[r2SCAN+rVV10] Sn(OH)Br (P42/nmc): magnetization M = 0.0 μ_B/atom
[r²SCAN] Ni4Pd13Sn3 (P4mm) (remark: the magnetic order is undecided): magnetization M = 0.2 μ_B/atom